Calculated properties

Task: estimate the PBEsol result for Al incorporated on the In sublattice (Al_In) in w-InN (charge-neutral).
Answer: shortest Al–N interatomic distance 1.94 Å and distance from Al to each of its 2nd to 4th closest N neighbours 1.95 Å